## a-GaZnO (Ga:Zn = 1:5), Zn atom (neighbours O at 1.88, 1.90 and 2.01 Å; nearest metal Zn at 2.91 Å; 1.97 Å from the defect) at an O vacancy (charge +1; the missing O was bonded to 1 Ga and 2 Zn; nearest metals Ga at 1.8 Å, Zn at 1.9 Å, Zn at 2.0 Å, Zn at 3.2 Å and Ga at 3.2 Å)
HSE06 on r²SCAN geometries results
remark: not checked against measurements; a learned potential made the glass; the isotropic part lacks core polarization; this form is never the stable one in HSE06
A_iso(⁶⁷Zn): 50.6 MHz
smallest-magnitude principal value of the ⁶⁷Zn hyperfine tensor: 43.3 MHz
intermediate-magnitude ⁶⁷Zn A-tensor principal component: 46.9 MHz
principal ⁶⁷Zn HFCC (largest in magnitude): 61.6 MHz

## pašavaite (Pb2Pd3Te2), at the r2SCAN equilibrium geometry, lattice constants ordered a < c < b
r²SCAN + Boltzmann transport with a constant mean free path results
remark: this method missed its lab check; the bands' parts of the mean Hall coefficient nearly cancel, so unequal scattering could change even its sign
Hall carrier concentration nH at 295 K (from the magnitude of the mean RH): 1.79 ×10²² cm⁻³
ratio of Hall mobility to mean free path (in nm) at 295 K: 1.02 cm²/(V s)

## H_O in a-InZnO (In:Zn = 1:2), q = -1, H–Zn = 1.71 Å, H–In = 1.96 Å, nearest O at 2.69 Å from H
DFT (r2SCAN) results
remark: a learned potential made the glass; this method's wavenumbers just missed their lab check
top harmonic frequency among the H vibrations: 1479 cm^-1
Bader charge of H: -0.48 e

## reactant complex of the gas-phase ligand exchange Mo(CH2CHCH2)Cp(CO)2 + Zn(C2H5)2 → Mo(C2H5)Cp(CO)2 + Zn(CH2CHCH2)(C2H5), spin singlet
ωB97X-D3(BJ) results
entropy minus the summed entropies of the isolated reactants, all at 1 bar and 298 K: -193.7 J/(mol K)
r(Mo–Zn) for the extra bond linking the two reactants: 2.62 angstrom
MBO of the extra Mo–Zn bond between the two reactants: 0.38
sum of Hirshfeld atomic charges Σq over the fragment from reactant 1: 0.03 e

## reaction Sc(C2H5)Cl2* + H* → ScCl2* + C2H6* on the Al/Sc-terminated Al3Sc(111) surface
rev-vdW-DF2 results
transition-state Sc–C bond length for the bond being broken: 3.78 angstrom
C–H distance in the transition state, forming bond: 1.78 angstrom
absolute value of the transition-state imaginary frequency, frozen slab: 730 cm^-1
net QTAIM charge on the adsorbate in the transition state: -0.96 e
zero-point vibrational energy correction to the forward reaction barrier: -0.06 eV

## Ti + Ti system (two neutral atoms in free space), unrestricted formalism, lowest electronic state obtained
scalar-relativistic LDA results
remark: unlike r2SCAN's
excess of α over β electrons at an interatomic distance of 1 Å: 2
excess of α over β electrons at an interatomic distance of 1.1 Å: 2
excess of α over β electrons at an interatomic distance of 1.2 Å: 2
excess of α over β electrons at an interatomic distance of 1.3 Å: 2
excess of α over β electrons at an interatomic distance of 1.4 Å: 2
excess of α over β electrons at an interatomic distance of 1.5 Å: 2

## c-boron nitride, Ru replacing B, charge state +1, free-carrier scattering neglected
HSE06 (partly with r²SCAN force constants) + T-matrix and Boltzmann transport results
remark: the same calculation in r2SCAN missed its lab check on dopants that give free carriers; the defect's scattering is probably a little low; from a small supercell, whose images affect the defect strongly
threshold defect concentration (10% decrease in lattice thermal conductivity κ_lat, 300 K): 3.1e+18 cm^-3
threshold defect concentration (50% decrease in lattice thermal conductivity κ_lat, 300 K): 6.1e+19 cm^-3

## the gas-phase dissociative ionization e⁻ + BiF → Bi⁺ + F + 2 e⁻
PBE0-D3(BJ)//ωB97X-D3(BJ) results
remark: not checked against measurements; an atom's spin-orbit lowering may be too small
0 K thermochemical threshold energy: 11.22 eV

## the gas-phase dissociative ionization e⁻ + RuI2(CO)4 → RuI2(CO)3⁺ (rearranged) + CO + 2 e⁻
r²SCAN-D4//ωB97X-D3(BJ) results
remark: not checked against measurements
0 K thermochemical threshold energy: 9.56 eV

## Ga-doped Pd(111) (one substitutional dopant, site 4.5 Å below the surface)
BEEF-vdW on rescaled rev-vdW-DF2 geometries results
remark: the same calculation in rev-vdW-DF2 missed its lab check on pure metals
E_subst for Ga replacing Pd, with μ(Ga) = E(GaH3, gas) − (3/2)E(H2, gas) and μ(Pd) = E(solid Pd) per atom: -3.42 eV

## the reaction Ni(iPr-amd)* → Ni(CH3CH(CH2)NC(CH3)NCH(CH3)CH3)* + H* on Al/Ni-terminated NiAl(110), iPr-amd: N,N'-diisopropylacetamidinate
rev-vdW-DF2 results
remark: this method missed its lab check; the barrier may be too low, as DFT didn't follow the whole path
activation barrier relative to the adsorbed reactant: 0.75 eV

## rock salt GaN with Be on 4.17% of the cation sites and O on 4.17% of the anion sites, stress-free, one quasi-random Ga46Be2N46O2 cell
DFT (PBEsol) results
remark: the same calculation in r2SCAN+rVV10 missed its lab check
relative energy with respect to the wurtzite phase: 829.4 meV per formula unit

## bare TiN(100) versus amorphous SiO2 with 4.1 OH per nm², initial uptake of trimethylindium after the inhibitor (dimethylamino)trimethylsilane (100 Pa; a full layer wherever it stays), precursor at 10 Pa
transition-state theory on rev-vdW-DF2//r²SCAN+rVV10 (no better than guessing on published processes) results
remark: this method missed its lab check on sticking probabilities; first steps on ideal surfaces, not a film's selectivity; one patch of a glass that a learned potential made; the limits are for a further step that takes 1 s or no time; the slab has a lower form; this approach missed its lab check on selectivity; uptake on SiO2 may be too high
lower limit of the base-10 logarithm of the rate of uptake on TiN(100) relative to that on SiO2 at 150 °C: 8.5
lower limit of the base-10 logarithm of the rate of uptake on TiN(100) relative to that on SiO2 at 250 °C: 4.7
upper limit of log10 of the uptake rate on TiN(100) over that on SiO2 at 150 °C: 17.4
upper limit of log10 of the uptake rate on TiN(100) over that on SiO2 at 250 °C: 14.5

## InGaZnO4 in P2/m, Fe on Ga's site, Ga and Zn ordered in rows, charge +1, spin 2, about Cs symmetry, nucleus: O with 1 Fe at 1.89 Å, 1 Ga at 1.92 Å and 1 Zn at 2.02 Å, 1.89 Å from the atom with the most spin, mean of 2 alike
hybrid DFT (HSE06) results
site-projected net spin of p character (PAW sphere): 0.100 electrons

## amorphous Al2O3 with 7.2 OH per nm², carrying the product of O-H* + Ru(PhEt)(Et-chd) → O-Ru(PhEt)(Et-chd·H)*, reaction Ru(PhEt)(Et-chd·H)* + H2 → Ru(Et-chd·H)(H2)* + PhEt (with further changes of bonds), 1.11 nm² cell, gas at 10 Pa
transition-state theory on r²SCAN+rVV10 results
remark: not checked against measurements; a higher saddle may lie on the way; a lower path may exist; one patch of a glass that a learned potential made; other bonds change too; the slab has a lower form
log10 of the net turnover frequency in s⁻¹ at 150 °C, neglecting competing reactions: 1.2
log10 of the net turnover frequency in s⁻¹ at 250 °C, neglecting competing reactions: 1.7
log10 of the net turnover frequency in s⁻¹ at 350 °C, neglecting competing reactions: 2.0
log10 of the net turnover frequency in s⁻¹ at 450 °C, neglecting competing reactions: 2.3

## reaction 3 Ir(acac)(CO)2(g) + 5/3 Si3H8(g) → Ir3Si5(s) + 3 CH3C(O)CHCCH2(g) + 3/2 CO2(g) + 9/2 CO(g) + 20/3 H2(g) + 3/2 H2O(g), acac: acetylacetonate
r²SCAN+rVV10//rev-vdW-DF2 results
remark: this method missed its lab check, putting depositions too far uphill
ΔE_elec of reaction: 2.17 eV
thermodynamic driving force as ΔG of reaction at 200 °C, each gas at 1 bar: -6.48 eV
thermodynamic driving force as ΔG of reaction at 300 °C, each gas at 1 bar: -8.09 eV
thermodynamic driving force as ΔG of reaction at 400 °C, each gas at 1 bar: -9.70 eV